Computed values

Crystal, Space group, Method, Formation enthalpy [eV atom⁻¹]
LaPd6Si3, P21/m, DFT-r2SCAN, -0.8
La3TiO6, Cmc21, DFT-HSE06, -3.4